Within r²SCAN, GaKO8Se2 [C2/m, no. 12] is found to have an electrons per atom (filled shells, Se 4p) of 1.4, a band centre from the valence band top (filled shells, Se 4p) of -5.36 eV, an electrons per atom (filled shells, O 2p) of 4.9 and a band centre from the valence band top (filled shells, O 2p) of -2.24 eV. Within r2SCAN+U, Ga2I8PbU [P2/m, no. 10] is found to have an electrons per atom (filled shells, U 6d) of 2.3, an electrons per atom (filled shells, U 5f) of 2.9, a band centre from the valence band top (filled shells, U 5f) of -1.33 eV, an electrons per atom (filled shells, I 5p) of 5.2 and a band centre from the valence band top (filled shells, I 5p) of -2.00 eV. AsMnPd4Pt [P4/mmm, no. 123] was studied in r²SCAN, where its electrons per atom (filled shells, Mn 3d) equals 5.4, its band centre from the Fermi level (filled shells, Mn 3d) equals -2.89 eV, its electrons per atom (filled shells, Pd 4d) equals 9.2, its band centre from the Fermi level (filled shells, Pd 4d) equals -2.99 eV, its electrons per atom (filled shells, Pt 5d) equals 9.2 and its band centre from the Fermi level (filled shells, Pt 5d) equals -2.74 eV. Ba3Bi7Pd2 [Cmmm, no. 65] was studied in r2SCAN+rVV10, where its electrons per atom (filled shells, Bi 6p) equals 3.6 and its band centre from the Fermi level (filled shells, Bi 6p) equals -2.62 eV. perovskite gadolinium scandate was studied in r²SCAN, where its electrons per atom (filled shells, Gd 5d) equals 1.2, its band centre from the valence band top (filled shells, Gd 5d) equals -2.19 eV, its electrons per atom (filled shells, Gd 4f) equals 7.1, its band centre from the valence band top (filled shells, Gd 4f) equals -2.21 eV, its electrons per atom (filled shells, Sc 3d) equals 1.2 and its band centre from the valence band top (filled shells, Sc 3d) equals -2.21 eV. CoFe2Si [Pmmm, no. 47] was studied in r²SCAN, where its electrons per atom (filled shells, Fe 3d) equals 6.8, its band centre from the Fermi level (filled shells, Fe 3d) equals -2.63 eV, its electrons per atom (filled shells, Co 3d) equals 7.9, its band centre from the Fermi level (filled shells, Co 3d) equals -2.33 eV, its electrons per atom (filled shells, Si 3p) equals 3.1 and its band centre from the Fermi level (filled shells, Si 3p) equals -4.92 eV. Within r²SCAN, Co4Ir3Rh [C2/m, no. 12] is found to have an electrons per atom (filled shells, Co 3d) of 7.7, a band centre from the Fermi level (filled shells, Co 3d) of -2.81 eV, an electrons per atom (filled shells, Rh 4d) of 8.2, a band centre from the Fermi level (filled shells, Rh 4d) of -3.47 eV, an electrons per atom (filled shells, Ir 5d) of 8.0 and a band centre from the Fermi level (filled shells, Ir 5d) of -3.61 eV. Within r²SCAN, ordered Mg0.5Cd0.5S [C2/m, no. 12] is found to have an electrons per atom (filled shells, Cd 4d) of 10, a band centre from the valence band top (filled shells, Cd 4d) of -7.92 eV, an electrons per atom (filled shells, S 3p) of 5.4 and a band centre from the valence band top (filled shells, S 3p) of -2.32 eV. C16H14BrNO2S2 [P-1] was studied in r2SCAN+rVV10, where its electrons per atom (filled shells, C 2p) equals 2.7, its band centre from the valence band top (filled shells, C 2p) equals -5.39 eV, its electrons per atom (filled shells, H 1s) equals 0.6, its band centre from the valence band top (filled shells, H 1s) equals -5.88 eV, its electrons per atom (filled shells, O 2p) equals 4.1 and its band centre from the valence band top (filled shells, O 2p) equals -4.83 eV. Within r²SCAN, BiSc6Se5 [C2/m, no. 12] is found to have an electrons per atom (filled shells, Bi 6s) of 1.6, a band centre from the Fermi level (filled shells, Bi 6s) of -11.76 eV, an electrons per atom (filled shells, Bi 6p) of 4.0, a band centre from the Fermi level (filled shells, Bi 6p) of -2.92 eV, an electrons per atom (filled shells, Sc 3d) of 1.9 and a band centre from the Fermi level (filled shells, Sc 3d) of -3.10 eV. Within r2SCAN+rVV10, CsAg2TaTe4 [Ama2] is found to have an electrons per atom (filled shells, Cs 5p) of 6.0, a band centre from the valence band top (filled shells, Cs 5p) of -8.72 eV, an electrons per atom (filled shells, Ag 4d) of 9.8, a band centre from the valence band top (filled shells, Ag 4d) of -4.32 eV, an electrons per atom (filled shells, Ta 5d) of 4.0 and a band centre from the valence band top (filled shells, Ta 5d) of -2.47 eV. Ge2MgPt2Y [P-3m1, no. 164] was studied in r²SCAN, where its electrons per atom (filled shells, Ge 4p) equals 3.2 and its band centre from the Fermi level (filled shells, Ge 4p) equals -3.67 eV.